First-principles data

adsorbed SiH on Si-terminated NiSi₂(111) by RPBE//rev-vdW-DF2 (remark: the same calculation in rev-vdW-DF2 missed its lab check) -> E_form using SiH₄ gas and H₂ gas as references 0.13 eV
wurtzite GaN in P63mc, Al on Ga's site next to a vacancy of Ga, charge 0, spin 3/2, about Cs symmetry, nucleus: N with 1 Al at 1.87 Å and 2 Ga at 1.92 Å, 3.51 Å from the atom with the most spin by HSE06 -> ¹⁴N isotropic hyperfine coupling constant 11.5 MHz, ¹⁴N anisotropic hyperfine constant b (A∥ = a + 2b) 9.37 MHz, ¹⁴N nuclear quadrupole coupling constant 2.83 MHz, EFG asymmetry parameter η 0.48, N↑ − N↓ in the atom's Voronoi cell 0.601 electrons, s-orbital spin population in the atom's PAW sphere 0.020 electrons
hydroxylated monoclinic ZrO₂ (1̄11) surface with a bridging OH density of 4.5 nm⁻², inhibitor layer of butylphosphonic acid (bound by BuPO3H2 + OH* → PC4H10O3* + H2O), surface cell area 1.33 nm² by optB88-vdW//r²SCAN+rVV10 (remark: r2SCAN+rVV10 missed its lab check on layers' densities and losses) -> reaction energy per newly adsorbed molecule as the surface density rises from 0 to 0.8 molecules/nm² -1.81 eV, reaction energy per newly adsorbed molecule as the surface density rises from 0.8 to 1.5 molecules/nm² -2.31 eV, reaction energy per newly adsorbed molecule as the surface density rises from 1.5 to 2.3 molecules/nm² -2.58 eV, reaction energy per newly adsorbed molecule as the surface density rises from 2.3 to 3 molecules/nm² -1.16 eV, reaction energy per newly adsorbed molecule as the surface density rises from 3 to 3.8 molecules/nm² -1.41 eV, reaction energy per newly adsorbed molecule as the surface density rises from 3.8 to 4.5 molecules/nm² -1.43 eV
the gas-phase dissociative ionization e⁻ + AlCl2(NEt2) → AlCl2⁺ + NEt2 + 2 e⁻ by ωB97M-V//ωB97X-D3(BJ) (remark: not checked against measurements) -> thermochemical reaction threshold ΔE(0 K) 11.74 eV
(202̄1)[12̄10] STGB in hcp Zr by RPBE (remark: the same calculation in r2SCAN missed its lab check) -> grain-boundary energy, γGB 0.347 J/m2
the aqueous cleavage of the Si-N bond of Si(OH)3-NHCH3 (a cluster model of SiCN) by H3PO4, 3 further explicit waters, etchant at 1 mol/L, associative path by r²SCAN-D4/SMD//B3LYP-D4 (remark: this method missed its lab check; ωB97M-V's Si-N barriers are far below those from measured etch rates) -> maximum Gibbs energy rise from the reactants or any minimum to a later transition state at 25 °C 28.0 kJ mol⁻¹, log10 k (Eyring, per bond, k in s⁻¹, 25 °C, 1 M etchant) 7.9
CHCHCHCHC* → CHCHCHC* + CH* step on ruthenium/silicon-terminated CsCl-type RuSi(110) by rev-vdW-DF2 (remark: not checked against measurements; the surface itself rearranges) -> energy of reaction with all species adsorbed separately 0.71 eV
Al in No. 225, freestanding 3.91-nm-thick (111)-oriented thin film, 17 monolayers by RPBE on rescaled r²SCAN geometries -> N(EF) 0.410 states/(eV atom)
C in No. 227, germanium on a carbon site at a coherent twin boundary (CTB) on (111), net charge 0 e by PBEsol on r²SCAN geometries (remark: not checked against measurements) -> segregation energy at the site closest to the fault plane (negative = bound) -0.307 eV
F on O's site in amorphous InGaZnO4 (cooled at 270 K/ps), at an O site originally bonded to Ga at 1.80 Å, In at 2.16 Å, In at 2.17 Å, Fermi level at the conduction band minimum, against ½F2 and ½O2 by DD-PBE0 (remark: a learned potential made the glass; not checked against measurements; one site in one model) -> formation energy in charge state +1 0.05 eV, formation energy in charge state -1 -0.23 eV
an interstitial O2 molecule in amorphous In-Zn oxide (In:Zn = 5:1), at a site beside a void where it rests at charge 0 as a triplet O2 molecule, with O bonded to no metal, and O bonded to In at 2.46 Å by HISS (remark: a learned potential made the glass; not checked against measurements, and a related check on crystals missed; one site in one model) -> effective electron correlation energy (U) 0.77 eV
reaction Ti(N(CH3)2)Cp(NH)* → Ti(HN(CH3)2)CpN* on N/Ti-terminated TiN(100) by rev-vdW-DF2 (remark: this method missed its lab check; further bonds break past the saddle) -> barrier height from the adsorbed reactant to the transition state 2.35 eV
wurtzite GaN doped with 8.33% Er on the cation sites, stress-free, Ga₄₄Er₄N₄₈ SQS supercell, one configuration by r²SCAN+rVV10 (remark: not checked against measurements) -> electromechanical coupling factor kt² 3.3 %
diamond cubic Si in No. 227, (B_Si–Ga_Si) defect complex, lowest-energy configuration for each charge state by DD-r²SCAN (remark: the spin is unsure) -> V_rel (q = 0) -7.8 Å³, slope of the defect formation energy versus biaxial strain in the (001) plane (tensile positive) for charge state 0 61 meV/%, strain derivative of the defect formation energy for uniaxial stress along [110] (tensile strain positive), charge state 0, minimum over defect orientations 8 meV/%, dE_f/dε for uniaxial stress ∥ [110] (ε > 0 in tension, q = 0, max. over orientations) 49 meV/%
bare C54-TiSi2(001), reaction Ru(tmm)(CO)3 → Ru(CO)3* + tmm* (Ru(tmm)(CO)3 = tricarbonyl(trimethylenemethane)ruthenium) at a full inhibitor layer of bis(dimethylamino)dimethylsilane (bound by SiMe2(NMe2)2 → SiC4H12N* + C2H6N*; 1.3 per nm²), less one molecule per cell,, 1.57 nm² cell, gas at 10 Pa by transition-state theory on r²SCAN+rVV10 (remark: not checked against measurements; an upper limit; the slab has a lower form; with estimated vibrations) -> log10 of the probability of reaction per gas-surface collision at 250 °C 0.0
gaseous ReMe3, name: trimethylrhenium by ωB97M-V//ωB97X-D3(BJ) -> relative electronic energy of the quintet state (triplet = 0) 0.40 eV
monoclinic HfO₂, Au_Hf center, charge +2, spin 1/2, about C1 symmetry, nucleus: O with 3 Hf at 2.06 to 2.11 Å, 2.59 Å from the atom with the most spin by DD-PBE0 on HSE06 geometries -> isotropic hyperfine parameter a for ¹⁷O -12.8 MHz, electron–nuclear dipolar coupling constant T for ¹⁷O (A∥ = A_iso + 2T) -17.4 MHz, CQ(¹⁷O) -0.95 MHz, N↑ − N↓ in the atom's Voronoi cell 0.102 electrons
polar orthorhombic (Pca21) Hf0.5Zr0.5O2 with Y on 12.5% of the cation sites and Ta on 12.5% of the cation sites, stress-free, one quasi-random Hf12Zr12Y4Ta4O64 cell, uniform polarization reversal through the tetragonal structure by r²SCAN+rVV10 -> transition-state volume per cation 34.03 Å³, computed E_gap (at the transition state) 4.28 eV
aqueous-phase attack of the OH⁻ ion that cleaves the Si–N bond of Si(OH)₃-NHSiH₃ (a cluster representing silicon nitride), 3 additional explicit water molecules, 1 M etchant, associative mechanism by PBE0-D3(BJ)/SMD//B3LYP-D4 (remark: this method missed its lab check; ωB97M-V's Si-N barriers are far below those from measured etch rates) -> maximum Gibbs energy rise from the reactants or any minimum to a later transition state at 25 °C 59.8 kJ mol⁻¹, log10 k (Eyring, per bond, k in s⁻¹, 25 °C, 1 M etchant) 2.3
Si₃N₄, PKA on the N sublattice, β-Si₃N₄ structure, PKA off the threefold axes with 3 Si neighbors, 182-atom supercell, 0 K, recoil direction ~3° from [0001] and 34° from the direction to a bonded neighbor, impact parameter 0.1 Å with the N atom 2.9 Å ahead, single trajectory, PKA energy 20.6 eV by HSE06 on r²SCAN geometries (remark: not checked against measurements) -> highest potential energy of any trajectory frame, referenced to the ideal crystal 16.57 eV
gaseous MoO2(OEt)⁺, singlet, cation of: ethoxodioxomolybdenum by ωB97X-D3(BJ) -> ZPE 2.113 eV
[AsO₂(H₃SiO₄)(OH)]⁻ in aqueous solution, tetrahedral, singlet, ligand bound by 1 O, protonated at O ×3; ligand, in any protonation state: silicate by B3LYP-D4/C-PCM with no outer waters -> maximum harmonic frequency ω_max 3809 cm⁻¹
interstitial C near SiO₂ on the (0001) and (000-1) faces of 4H-SiC, 0.9 Å into the amorphous SiO2 from interface 1, the Si face, (0001), of 4H-SiC against SiO2, bonded to 1 C + 1 O + 1 Si at charge +2, bonded to 1 C + 2 Si at charge -2 by TASK (remark: one site in one model; shallow levels aren't counted; the defect moves or rebonds away from this site) -> q(EF = E_VBM), 4H-SiC 1 e, stable charge state for EF at the 4H-SiC conduction band minimum -1 e
alpha-Al₂O₃, (F_O–V_Al) defect complex, charge 0, spin 1, about C1 symmetry, nucleus: Al with 6 O at 1.82 to 1.98 Å, 1.93 Å from the atom with the most spin by r²SCAN on HSE06 geometries (remark: the isotropic part lacks core polarization) -> a_iso(²⁷Al) -10.8 MHz, ²⁷Al dipolar hyperfine coupling b (A∥ = a_iso + 2b) 0.55 MHz
Ir(C2H4)2 adsorbed on Si-terminated IrSi(011) (axes b < a < c) by rev-vdW-DF2 (remark: this method missed its lab check) -> formation energy with Ir(s), CH₄(g) and H₂(g) as reference states 2.85 eV
gaseous SnH2(NH2)2, name: diamidodihydridotin by ωB97M-V//ωB97X-D3(BJ) -> energy change on structural relaxation of the cation after vertical ionization -0.62 eV
gas-phase reaction GaH2Ph → GaH + C6H6 by PBE0-D3(BJ) (remark: not checked against measurements) -> ΔH‡ (298 K), one step 254.6 kJ mol⁻¹, ΔS‡ (298 K, 1 bar), one step 16 J/(mol K)
Mo in No. 229, Hf_Mo center by PBEsol on r²SCAN geometries (remark: not checked against measurements) -> Hf defect formation energy (reference: elemental bulk Hf) -0.41 eV
vanadium phosphide V₅P₃ in No. 193 by RPBE//rev-vdW-DF2 (remark: not checked against measurements) -> harmonic formation enthalpy at 298 K relative to solid V and black P -0.779 eV per atom
O_i in an Ru(0001)/a-HfO₂/Ru(0001) stack, 2.2 Å from the terminating plane of the electrode at interface 1, density per area 10.5×10¹³ cm⁻² by HSE06 (remark: one site in one model; run without spin) -> defect-induced gain in Bader electrons of the electrode -0.95, Q_Bader(O) -1.32 e
gaseous PtCl2(CO)2, name: dicarbonyldichloroplatinum by PBE0-D3(BJ)//ωB97X-D3(BJ) (remark: not checked against measurements) -> vertical ionization energy 10.03 eV, IE_ad 9.65 eV, EA_v 1.21 eV, adiabatic electron affinity (AEA) 1.89 eV, vertical photodetachment energy of the anion 3.00 eV
two-atom system of uncharged Cr and Te in free space, lowest-lying state found, rV(r)/(Z_1Z_2) in atomic units by scalar-relativistic r²SCAN (remark: not checked against measurements) -> φ(r = 1.3 Å) 0.00346, φ(r = 1.4 Å) 0.00244, φ(r = 1.5 Å) 0.00171, φ(r = 1.6 Å) 0.00114, φ(r = 1.8 Å) 0.000382, φ(r = 2 Å) -2.53e-05